HSE06 run on wurtzite GaN [P63mc], interstitial Au, charge +2, spin 1/2, about Cs symmetry, nucleus: Ga with 4 N at 1.89 to 1.93 Å, 1.89 Å from the atom with the most spin, mean of 2 alike finished: CQ(⁶⁹Ga) = 21.6 MHz, EFG asymmetry parameter η = 0.18, spin density integrated over the atom's Voronoi cell = -0.004 electrons, atomic s spin population ρs (PAW sphere) = -0.004 electrons, net p-electron spin within the atom's projector augmented-wave sphere = -0.011 electrons, Nd↑ − Nd↓ in the atom's PAW sphere = 0.007 electrons
r2SCAN run on amorphous In-Zn oxide (In:Zn = 5:1), 8 non-hydroxyl O atoms (those within 4 Å of the defect) at interstitial H (charge -1; as a hydroxyl; nearest metals Zn at 2.6 Å, In at 2.6 Å, In at 2.7 Å, In at 2.8 Å and In at 2.8 Å) (remark: not checked against measurements; a learned potential made the glass; it may ionize in a larger cell; metals trap two of the electrons, and in HSE06 such forms are almost never as stable as charge +1; includes a lasting rearrangement of the glass; without the cell's charged background, about 0.2 eV higher per unit of positive charge) finished: average initial-state O 1s BE shift vs. the same atoms in the defect-free cell = -0.13 eV
optB86b-vdW on r2SCAN geometries run on Pd2Si (dipalladium silicide) [P-62m], Zn impurity, rich limits set by the pure elements or spontaneous vacancies, ignoring other compounds (remark: not checked against measurements; this route is in doubt) finished: equilibrium interstitial diffusion activation energy Q in the Pd-rich limit, measured from its lowest-energy site = 4.82 eV, equilibrium interstitial diffusion activation energy Q in the Si-rich limit, measured from its lowest-energy site = 3.57 eV
B3LYP-D4/C-PCM run on aqueous W–O cleavage intermediate of WO2(OH)-OWO2OH (cluster model for WO3) with F⁻ as the attacking species, 3 further explicit waters, etchant at 1 mol/L, a path on which the metal first binds the new group; at this point: with the bond whole and a new group other than water on the metal finished: d(W–O) for the bond to the leaving group = 1.924 Å, length of the new W-F bond = 1.936 Å, ∠(new ligand–central atom–leaving group) = 154 degrees
ωB97X-D3(BJ) run on oxidative addition reaction Rh(acac)(CO) + GeH4 → RhH(GeH3)(acac)(CO) in the gas phase, acac: acetylacetonate finished: r(Ge···H) in the product (cleaved bond) = 2.05 Å, Mayer bond order of the broken Ge-H bond in the product = 0.20, product Rh-Ge bond length (bond formed by the reaction) = 2.37 Å, Mayer bond order of the product's new rhodium–germanium bond = 0.86, product Rh-H bond length (bond formed by the reaction) = 1.56 Å, Mayer bond order of the product's new rhodium–hydrogen bond = 0.76
BEEF-vdW on rev-vdW-DF2 geometries run on bare monoclinic ZrO2(001) substrate, ordered monolayer of the thiol C6H6S (R-SH → RS* + H*, R = phenyl, H* on a surface anion) (remark: not checked against measurements; the surface may rebuild to a lower form; a small difference, which magnifies errors) finished: ΔE_rxn per additional molecule for a coverage change from 2.48 to 3.73 nm⁻² (exothermic if negative) = -0.4 eV
r2SCAN run on O vacancy decorated with 2 H atoms in the interfacial region of Al2O3 on GaN(0001), 0.8 Å into the amorphous Al2O3 from interface 1, the Ga face, (0001), of GaN against Al2O3 (remark: one site in one model; one charge is only metastable; the passivant doesn't stay bonded at the defect; the same calculation in HSE06 missed its lab check) finished: Fermi level position above the GaN VBM where the stable charge state changes between +3 and +2 = -0.63 eV
r2SCAN with semicore states run on amorphous oxide of In and Ga in the atomic ratio 1:5, Ga atom (bonded to 4 O at 1.78 to 1.88 Å), defect-free, quenched sample 6 (remark: such values missed their lab check; a learned potential made the glass) finished: C_Q(⁷¹Ga) = -17.7 MHz
ωB97M-V/SMD//B3LYP-D4 run on second intermediate in the aqueous cleavage of the Si-H bond of SiH2(NH2)-H (a cluster model of hydrogen-rich nitride or polysilazane) by OH⁻, 3 further explicit waters, etchant at 1 mol/L, associative path; at this point: adduct finished: Wiberg bond index (WBI) for the Si-H bond to the departing group = 0.89, intrinsic atomic orbital partial charge on the central silicon atom = 0.99 e, IAO charge on the leaving H = -0.21 e, Si-O WBO (newly formed bond) = 0.62
rev-vdW-DF2 run on reaction cyclo[C(CH3)CH2CH2CHCH]* → MeCpH* + H* on Hf/N-terminated HfN(100), MeCpH: 1-methylcyclopentadiene (remark: this method missed its lab check) finished: Ea from the adsorbed reactant = 1.18 eV
r2SCAN run on Mo segregated at the fcc Cu Σ5 (210)[001] symmetric tilt GB, 1.17 solute atoms per nm² (remark: this method missed its lab check) finished: ΔE_seg of the lowest-energy segregation site vs. the most stable bulk Cu site (negative = favourable) = -0.39 eV
r2SCAN run on amorphous oxide of In and Zn in the atomic ratio 1:2, Zn atom (bonded to 4 O; to 5 O without the defect; 2.35 Å from the defect) at an O vacancy holding two H (charge +2; as one H on metal and a hydroxyl; the missing O was bonded to 2 In and 2 Zn; nearest metals Zn at 1.9 Å, In at 2.4 Å, Zn at 2.7 Å, In at 2.7 Å and Zn at 3.1 Å) (remark: not checked against measurements; a learned potential made the glass; without the cell's charged background, about 0.2 eV higher per unit of positive charge; with the core hole its sign may differ) finished: Zn 1s binding energy shift without final-state effects, relative to the Zn average in the defect-free film = 0.28 eV, initial-state Zn 1s core-level binding energy shift relative to the same atom in the defect-free structure = 0.53 eV